{"formula": "beta-silicon nitride", "sg": "P63/m, #176", "case": "Rh atom occupying a Si lattice site, charge 0, spin 1/2, about Cs symmetry, nucleus: Si with 4 N at 1.71 to 1.72 Å, 3.11 Å from the atom with the most spin", "xc": "HSE06", "Voronoi atomic spin population ρ [electrons]": 0.006, "spin-up minus spin-down s occupation in the atom's PAW sphere [electrons]": 0.001, "PAW-sphere p spin population of the atom [electrons]": 0.003, "d-orbital spin population in the atom's PAW sphere [electrons]": 0.002}
{"formula": "zinc blende silicon carbide", "case": "P-vacancy pair (P_Si–Va_Si), 3C polytype, charge -1, spin 1, about Cs symmetry, nucleus: Si with 4 C at 1.83 to 1.91 Å, 3.66 Å from the atom with the most spin, mean of 2 alike", "xc": "r²SCAN on HSE06 geometries", "Voronoi atomic spin population ρ [electrons]": 0.007}
{"formula": "monoclinic hafnium oxide", "case": "S-S pair (S_O–S_O), charge -1, spin 1/2, on the O site with 3 Hf at a mean 2.08 Å and the O site with 3 Hf at a mean 2.08 Å, about C1 symmetry, nucleus: S with 4 Hf at 2.43 to 2.89 Å and 4 O at 2.65 to 2.74 Å, part of the defect, 2.45 Å from the atom with the most spin", "xc": "HSE06", "Voronoi atomic spin population ρ [electrons]": 0.007, "PAW-sphere p spin population of the atom [electrons]": -0.001, "d-orbital spin population in the atom's PAW sphere [electrons]": 0.002}
{"formula": "rutile SnO2", "sg": "P42/mnm", "case": "Al on Sn's site next to Al on Sn's site, charge -1, spin 1/2, about Cs symmetry, nucleus: Sn with 6 O at 2.05 to 2.11 Å, 3.55 Å from the atom with the most spin", "xc": "HSE06", "Voronoi atomic spin population ρ [electrons]": 0.000}
{"formula": "gallium arsenide", "case": "O-S pair (O_As–S_As), charge +1, spin 1/2, about Cs symmetry, nucleus: Ga with 4 As at 2.45 Å, 4.08 Å from the atom with the most spin, mean of 2 alike", "xc": "HSE06", "remark": "this charge is never the stable one", "Voronoi atomic spin population ρ [electrons]": 0.025, "spin-up minus spin-down s occupation in the atom's PAW sphere [electrons]": 0.005, "PAW-sphere p spin population of the atom [electrons]": 0.012, "d-orbital spin population in the atom's PAW sphere [electrons]": 0.004}
{"formula": "α-quartz silica", "case": "Ga-Zr pair (Ga_Si–Zr_Si), charge 0, spin 1/2, about C1 symmetry, nucleus: Si with 4 O at 1.60 to 1.62 Å, 3.46 Å from the atom with the most spin", "xc": "PBEsol on HSE06 geometries", "remark": "HSE06, which gave the structure, may spread the hole too far", "Voronoi atomic spin population ρ [electrons]": 0.000}
{"formula": "silicon", "case": "Ti interstitial defect, charge 0, spin 1, about C3v symmetry, nucleus: Si with 4 Si at 2.33 to 2.41 Å and 1 Ti at 2.47 Å, 2.47 Å from the atom with the most spin, mean of 3 alike", "xc": "r²SCAN on HSE06 geometries", "remark": "the ground state is unsure", "Voronoi atomic spin population ρ [electrons]": 0.035}
{"formula": "hexagonal La2O3", "sg": "P-3m1", "case": "Ge on La's site next to N on O's site, charge +3, spin 1/2, on the O site with 4 La at a mean 2.39 Å, about C1 symmetry, nucleus: La with 7 O at 2.32 to 2.85 Å and 1 N at 2.86 Å, 2.86 Å from the atom with the most spin", "xc": "r²SCAN on HSE06 geometries", "Voronoi atomic spin population ρ [electrons]": 0.004}
{"formula": "zircon-type hafnium silicate", "case": "N-P pair (N_O–P_Si), charge -1, spin 1/2, about C1 symmetry, nucleus: Si with 4 O at 1.61 to 1.63 Å, 3.65 Å from the atom with the most spin", "xc": "r²SCAN on HSE06 geometries", "remark": "this charge is never the stable one", "Voronoi atomic spin population ρ [electrons]": 0.008}
{"formula": "gallium phosphide", "case": "Ga antisite on the P site, charge -1, spin 1/2, about Cs symmetry, nucleus: P with 4 Ga at 2.35 to 2.37 Å, 3.97 Å from the atom with the most spin", "xc": "PBEsol on HSE06 geometries", "Voronoi atomic spin population ρ [electrons]": 0.032}
{"formula": "germanium", "case": "S-vacancy complex (S_Ge–Va_Ge), at the measured lattice, charge +1, spin 1/2, about Cs symmetry, nucleus: Ge with 3 Ge at 2.47 to 2.54 Å, 3.52 Å from the atom with the most spin, mean of 2 alike", "xc": "DD-PBE0 on HSE06 geometries", "remark": "probably depends on the cell's size; sensitive to the k-mesh", "Voronoi atomic spin population ρ [electrons]": 0.046}
{"formula": "HfZrO4", "sg": "Pc", "case": "Al on Hf's site next to Ta on Hf's site, polar orthorhombic phase, Hf and Zr in alternate (001) planes, charge +1, spin 1/2, about C1 symmetry, nucleus: Hf with 7 O at 2.02 to 2.47 Å, 2.47 Å from the atom with the most spin", "xc": "r²SCAN on HSE06 geometries", "Voronoi atomic spin population ρ [electrons]": -0.006}
{"formula": "aluminum nitride", "case": "B-Y pair (B_Al–Y_Al), charge -1, spin 1/2, about Cs symmetry, nucleus: N with 1 B at 1.52 Å, 2 Al at 1.86 Å and 1 Y at 2.17 Å, 1.52 Å from the atom with the most spin", "xc": "r²SCAN on HSE06 geometries", "Voronoi atomic spin population ρ [electrons]": 0.045}
{"formula": "gallium nitride", "case": "Cd-Ge pair (Cd_Ga–Ge_Ga), charge +1, spin 1/2, about C1 symmetry, nucleus: Cd with 4 N at 2.13 to 2.27 Å, part of the defect, 2.27 Å from the atom with the most spin", "xc": "r²SCAN on HSE06 geometries", "Voronoi atomic spin population ρ [electrons]": 0.035}
{"formula": "bixbyite yttrium oxide", "case": "Al-H pair (Al_Y–H_i), charge +2, spin 1/2, on the Y site with 6 O at a mean 2.28 Å, about C1 symmetry, nucleus: Al with 4 O at 1.80 to 1.82 Å, part of the defect, 3.09 Å from the atom with the most spin", "xc": "DD-PBE0 on HSE06 geometries", "Voronoi atomic spin population ρ [electrons]": -0.005}
{"formula": "zinc-blende SiGe", "sg": "F-43m", "case": "Se on Si's site, an ordered alloy, charge +1, spin 1/2, about Td symmetry, nucleus: Ge with 4 Si at 2.40 Å, 7.69 Å from the atom with the most spin, mean of 12 alike", "xc": "r²SCAN on HSE06 geometries", "Voronoi atomic spin population ρ [electrons]": 0.003}